Calculated properties

r2SCAN meta-GGA gives Mg$_2$MnGaN$_4$ (#31) an electron effective mass along a of 0.47 m₀, an effective mass of electrons along the crystallographic b axis of 2.3 m₀ and an electron effective mass m$_e$* along the c direction of 4.4 m₀. r²SCAN+rVV10 predicts that Cu$_3$CdCl$_8$ (#12) has an effective mass of electrons along the crystallographic b axis of 1.1 m₀. r2SCAN meta-GGA predicts that TbPS (#62) has an electron effective mass along a of 0.13 m₀, an effective mass of electrons along the crystallographic b axis of 0.59 m₀ and an electron effective mass m$_e$* along the c direction of 22 m₀. r²SCAN+rVV10 gives LaIBr2 (Cmcm) an effective mass of electrons along the crystallographic b axis of 1.1 m₀, an electron effective mass along a of 1.3 m₀ and an electron effective mass m$_e$* along the c direction of 1.6 m₀. r2SCAN meta-GGA gives Bi$_2$GaTaO$_7$ (#74) an electron effective mass m$_e$* along the c direction of 0.43 m₀, an electron effective mass along a of 0.60 m₀ and an effective mass of electrons along the crystallographic b axis of 0.71 m₀. r²SCAN+U+rVV10 predicts that Tl$_2$VI$_4$Br$_2$ (#12) has an effective electron mass at 9° to the a direction of 1.9 m₀, an electron m* at 9° relative to the a–b plane normal of 4.1 m₀ and an effective mass of electrons along the crystallographic b axis of 4.6 m₀. r²SCAN+rVV10 gives Cs$_3$RhO$_3$ (#63) an electron effective mass along a of 1.1 m₀, an effective mass of electrons along the crystallographic b axis of 4.8 m₀ and an electron effective mass m$_e$* along the c direction of 12 m₀. r²SCAN+rVV10 predicts that SrBi$_2$Te$_4$ (#166) has a m$_e$* (∥ ab) of 0.15 m₀ and an electron effective mass m$_e$* along the c direction of 0.86 m₀. r²SCAN+U predicts that BiMnVO5 (P-1) has an effective mass of electrons at an angle of 4° to the crystallographic c axis of 1.4 m₀, an electron effective mass m* along a direction tilted 8° from the reciprocal axis b* of 6.2 m₀ and an effective electron mass at 14° to the a direction of 12 m₀. r2SCAN meta-GGA gives Li$_2$PbTiO$_4$ (#31) an effective mass of electrons along the crystallographic b axis of 0.66 m₀, an electron effective mass along a of 0.73 m₀ and an electron effective mass m$_e$* along the c direction of 2.9 m₀. r2SCAN meta-GGA gives RbAg$_2$F$_7$ (#15) an effective electron mass at 15° to the a direction of 1.4 m₀ and an electron m* at 15° relative to the a–b plane normal of 19 m₀. r²SCAN+rVV10 gives Cs$_4$GeS$_4$ (#137) a m$_e$* (∥ ab) of 0.81 m₀ and an electron effective mass m$_e$* along the c direction of 0.80 m₀.